First-principles data

HfZrP2S2 in Imm2
functional: DFT-r2SCAN
ε2^inter(0.5 eV): 16
ε2^inter(0.75 eV): 9.0
ε2^inter(1 eV): 6.8
ε2^inter(1.25 eV): 4.9
ε2^inter(1.5 eV): 4.1
ε2^inter(2 eV): 4.2

Ti2VFe3 intermetallic in P4/mmm, tetragonal
functional: DFT-r2SCAN
ε2^inter(3 eV): 20
ε2^inter(5 eV): 9.3

Ta4RhIr3 intermetallic in Pmmm, orthorhombic
functional: DFT-r2SCAN
ε2^inter(0.5 eV): 39
ε2^inter(0.75 eV): 19
ε2^inter(1 eV): 11
ε2^inter(1.25 eV): 6.8
ε2^inter(1.5 eV): 7.7
ε2^inter(2 eV): 16

Ti2AlSb3 (titanium aluminum antimonide) in P-4m2, tetragonal
functional: DFT-r2SCAN
ε2^inter(0.5 eV): 26
ε2^inter(0.75 eV): 23
ε2^inter(1 eV): 20
ε2^inter(1.25 eV): 15
ε2^inter(1.5 eV): 15
ε2^inter(2 eV): 22

CaPd3In2 intermetallic in P6_3/mmc, hexagonal
functional: DFT-r2SCAN
ε2^inter(0.5 eV): 90
ε2^inter(0.75 eV): 45
ε2^inter(1 eV): 22
ε2^inter(1.25 eV): 13
ε2^inter(1.5 eV): 11
ε2^inter(2 eV): 6.3

IrPtIn2 in P4/mmm
functional: DFT-r2SCAN
ε2^inter(0.5 eV): 16
ε2^inter(0.75 eV): 18
ε2^inter(1 eV): 20
ε2^inter(1.25 eV): 18
ε2^inter(1.5 eV): 15
ε2^inter(2 eV): 13

PdBiAs2 (palladium bismuth arsenide) in C2/m, monoclinic
functional: DFT-r2SCAN
ε2^inter(3 eV): 17
ε2^inter(5 eV): 7.1

Ni20Sn3B6 in Fm-3m
functional: DFT-r2SCAN
ε2^inter(3 eV): 14
ε2^inter(5 eV): 7.7

CoPt2S4 (cobalt platinum sulfide) in Imma, orthorhombic
functional: DFT-r2SCAN
ε2^inter(0.5 eV): 17
ε2^inter(0.75 eV): 7.5
ε2^inter(1 eV): 6.2
ε2^inter(1.25 eV): 19
ε2^inter(1.5 eV): 23
ε2^inter(2 eV): 21

ScHf2Pt9 intermetallic in P4/mmm, tetragonal
functional: DFT-r2SCAN
ε2^inter(3 eV): 31
ε2^inter(5 eV): 9.5

SrPt3O4 (strontium platinum oxide) in Pm-3n, cubic
functional: DFT-r2SCAN
ε2^inter(0.5 eV): 25
ε2^inter(0.75 eV): 13
ε2^inter(1 eV): 29
ε2^inter(1.25 eV): 11
ε2^inter(1.5 eV): 12
ε2^inter(2 eV): 12

Cu3Ag intermetallic in C2/m, monoclinic
functional: DFT-r2SCAN
ε2^inter(0.5 eV): 50
ε2^inter(0.75 eV): 19
ε2^inter(1 eV): 7.2
ε2^inter(1.25 eV): 4.1
ε2^inter(1.5 eV): 2.8
ε2^inter(2 eV): 6.9